DFT results

Within PET-OMat-S (machine-learned potential), Hf3SnC4 (hafnium tin carbide) (Pm) (remark: without LO-TO splitting) is found to have a top zone-centre optical mode of 1018 cm⁻¹.
the Co-Pd-Au-Sn compound CoPd3Au2Sn8 (Pm) was studied in PET-OMat-S (machine-learned potential) (remark: without LO-TO splitting), where its top zone-centre optical mode equals 192 cm⁻¹.